First-principles data

[HSE06] monoclinic ZnGaInO4 [P2/m, #10], substitutional platinum on the gallium site, Ga and Zn ordered in rows, charge +2, spin 1/2, about C1 symmetry, nucleus: O with 1 Pt at 1.85 Å and 2 Zn at 2.10 to 2.13 Å, 1.85 Å from the atom with the most spin: principal component of A(¹⁷O) with the smallest absolute value = 15.1 MHz, principal component of A(¹⁷O) with the second-largest magnitude = 19.2 MHz, largest-magnitude principal value of the ¹⁷O hyperfine tensor = -84.3 MHz, core contribution to the ¹⁷O Fermi contact term = 27.2 MHz
[r²SCAN+rVV10] amorphous Si3N4 (4.3 NH2 and 4.3 NH per nm²) with WCl5 chemisorbed at a surface N-H site as N-WCl4* after loss of HCl, H2 adsorbed, 1.16 nm² periodic slab model (remark: not checked against measurements; one patch of a glass that a learned potential made; the slab has a lower form): molecular E_ads, negative for exothermic adsorption = -0.08 eV